First-principles data

Rh3ErSi2 (No. 191) by r2SCAN => 450 nm reflectance 43 %, 550 nm reflectance 67 %, 633 nm reflectance 62 %, 650 nm reflectance 62 %